Simulation summary

According to r2SCAN with spin–orbit coupling, negative charge carriers (e⁻) in β-lithium metastannate has a S (300 K, doping 1e+18 cm⁻³) of -392 μV/K, a S (300 K, doping 1e+19 cm⁻³) of -202 μV/K and a S (300 K, doping 1e+20 cm⁻³) of -63 μV/K.